Computed values

Crystal & Space group & Theory & Remark & Result \\
\hline
antifluorite Mg2Pb & - & r²SCAN+SOC & doubtful & average DOS within approximately ±0.4 eV of the Fermi level 0.109 states/eV per atom \\
Pd2S3Se & Pc, no. 7 & rev-vdW-DF2 & doubtful: it relaxed to a cell whose proportions differ from the given one's by over 8% & formation energy -0.4 eV/atom \\